DFT results

CoTaSb [No. 216] / r2SCAN / formation energy per atom -0.08 eV atom⁻¹
Ca3P [No. 62] / r2SCAN / formation energy per atom -0.76 eV atom⁻¹
CaPd3H2 [P4/mmm] / r2SCAN / formation energy per atom -0.45 eV atom⁻¹
ZnFe4Ti3 [No. 229] / r2SCAN / formation energy per atom -0.13 eV atom⁻¹
NiCa2H6 [No. 139] / r2SCAN / formation energy per atom -0.55 eV atom⁻¹
Ge3TeS2 [Pnma] / r2SCAN / formation energy per atom -0.15 eV atom⁻¹
Rb2Ge2O5 [R-3c] / r2SCAN+rVV10 / formation energy per atom -1.93 eV atom⁻¹
Sm2ZnGe2 [P4/mbm] / r2SCAN / formation energy per atom -0.79 eV atom⁻¹
RuMn [No. 221] / r2SCAN / formation energy per atom -0.12 eV atom⁻¹
NiLi3NCl [No. 47] / r2SCAN / formation energy per atom -0.91 eV atom⁻¹
ZnHgGeSe4 [No. 82] / r2SCAN+rVV10 / formation energy per atom -0.44 eV atom⁻¹
Th2IrGe2 [C2/m] / r2SCAN / formation energy per atom -0.93 eV atom⁻¹
Ag2TmAsS4 [No. 3] / r2SCAN / formation energy per atom -0.82 eV atom⁻¹
Ga10Co [No. 123] / r2SCAN / formation energy per atom 0.08 eV atom⁻¹
Pt2LaSrSi2 [No. 187] / r2SCAN / formation energy per atom -1.09 eV atom⁻¹
RbBe2BO3F2 [No. 155] / r2SCAN+rVV10 / formation energy per atom -3.07 eV atom⁻¹
Zn3Ni2Y [No. 191] / PBEsol / formation energy per atom -0.41 eV atom⁻¹
PbSrGeSe4 [No. 40] / r2SCAN+rVV10 / formation energy per atom -1.02 eV atom⁻¹
NbC [No. 166] / r2SCAN / formation energy per atom -0.45 eV atom⁻¹; vs lab value: NbC (Fm-3m): formation enthalpy = -138.9 kJ/mol (298 K)
SrAc2Te7 [Cmmm] / r2SCAN+rVV10 / formation energy per atom -1.36 eV atom⁻¹
PdTeS [No. 29] / r2SCAN / formation energy per atom -0.30 eV atom⁻¹
CdAg2TeI2 [No. 44] / r2SCAN+rVV10 / formation energy per atom -0.32 eV atom⁻¹
TlPt2 [No. 194] / r2SCAN / formation energy per atom 0.04 eV atom⁻¹
In3O6B [No. 146] / r2SCAN / formation energy per atom -1.80 eV atom⁻¹
Cd2GeSe4 [No. 121] / r2SCAN+rVV10 / formation energy per atom -0.54 eV atom⁻¹
Na2ThTi3O9 [P21/c] / r2SCAN / formation energy per atom -3.24 eV atom⁻¹
Ir2SrGeAs [No. 107] / r2SCAN / formation energy per atom -0.70 eV atom⁻¹
Ag2InAlTe4 [I-4] / r2SCAN+rVV10 / formation energy per atom -0.36 eV atom⁻¹
BiAuS2 [Fd-3m] / r2SCAN+D4 / formation energy per atom -0.10 eV atom⁻¹
HgAsO3 [No. 146] / r2SCAN / formation energy per atom -1.00 eV atom⁻¹
Nb2Ti [No. 164] / r2SCAN / formation energy per atom 0.03 eV atom⁻¹
Sr2VO5H [No. 14] / r2SCAN / formation energy per atom -2.81 eV atom⁻¹